DFT results

* HfRhGe in P-62m, under biaxial strain of -3% in the (0001) plane: PET-OMat-S (machine-learned potential) volume per atom 16.2 Å^3/atom
* KAu3S2 in C2/m, under uniaxial strain of +1.5% in the [001] direction: PBE0@PBE computed minimum direct band gap 2.855 eV
* ZrSnO4 in C2, under biaxial strain of +1% in the (001) plane: r²SCAN volume per atom 25.2 Å^3/atom
* Sr3SiSe in P3m1, at 1 GPa: GGA-PBEsol volume per atom 31.8 Å^3/atom